Computed values

La₃RuPt₂ (space group P4/mmm) was studied in r2SCAN, where its E_form equals -0.82 eV atom⁻¹.
Within r2SCAN, Sr₂Au₅Al (space group I4mm) is found to have an E_form of -0.64 eV atom⁻¹.
Within r2SCAN, Mg₃TcN₄ (space group Pmn2₁) is found to have an E_form of -0.72 eV atom⁻¹.
HfMnRuRh (space group F4̄3m) was studied in r2SCAN, where its E_form equals -0.63 eV atom⁻¹.
TlGdP₂S₆ (space group P2₁) was studied in r²SCAN+rVV10, where its E_form equals -0.94 eV atom⁻¹.
ZrIr2Pt (space group P4/mmm) was studied in r2SCAN, where its E_form equals -0.90 eV atom⁻¹.
Within r²SCAN+rVV10, Cs₂BaCdCl₆ (space group Fm3̄m) is found to have an E_form of -2.25 eV atom⁻¹.
Within r2SCAN, La3Co2Ge2 (space group Immm) is found to have an E_form of -0.53 eV atom⁻¹.
Within r2SCAN, CoRhCuGe (space group F4̄3m) is found to have an E_form of -0.16 eV atom⁻¹.
Within r2SCAN, MoPt₂Ge₂Si (space group Pmc2₁) is found to have an E_form of -0.46 eV atom⁻¹.
Within r²SCAN+rVV10, C₄H₂KN₅O₆ (space group P2₁/c) is found to have an E_form of -0.27 eV atom⁻¹.
Ba4RhNBr2 (space group P2/m) was studied in r²SCAN+rVV10, where its E_form equals -1.29 eV atom⁻¹.
KUTaO6 (space group Imma) was studied in r2SCAN, where its E_form equals -3.03 eV atom⁻¹.
Mg₃ZrIr₄ (space group Im3̄m) was studied in r2SCAN, where its E_form equals -0.60 eV atom⁻¹.
Within r²SCAN+U, CsMnP₄O₁₂ (space group P2₁) is found to have an E_form of -2.41 eV atom⁻¹.
Within r2SCAN, CaYCuS₃ (space group Pnma) is found to have an E_form of -1.88 eV atom⁻¹.
Ti₄Ta₃Nb₄ (space group C2/m) was studied in r2SCAN, where its E_form equals 0.04 eV atom⁻¹.
Na₂Sn₃Cl₈ (space group C2/m) was studied in r²SCAN+rVV10, where its E_form equals -1.43 eV atom⁻¹.
Within r2SCAN, Ce₂AsON (space group P3m1) is found to have an E_form of -2.26 eV atom⁻¹.
CoSb₂O₃I₂ (space group P1̄) was studied in r²SCAN+U+rVV10, where its E_form equals -1.09 eV atom⁻¹.
YMg₇Ni₅ (space group Imm2) was studied in r2SCAN, where its E_form equals -0.11 eV atom⁻¹.
Within r²SCAN+U+rVV10, MoBr₂Cl (space group Pmmn) is found to have an E_form of -0.99 eV atom⁻¹.
Na2BeS2 (space group Ibam) was studied in r2SCAN, where its E_form equals -1.29 eV atom⁻¹.
SrAgCu2F8 (space group I-4) was studied in r²SCAN+U, where its E_form equals -2.23 eV atom⁻¹.